DFT results

crystal & space group & case & functional & result \\
\hline
Pd$_2$LaSbP & Cmme & Ag on the Pd site (5-fold site), substitution level 1/12 & WC & density of states within about 0.4 eV of the Fermi energy 0.404 states/eV per atom \\
BiCuBa & I4$_1$md & (110) surface plane, d$_{slab}$ = 8.3 Å & HISS & ionization energy 3.90 eV \\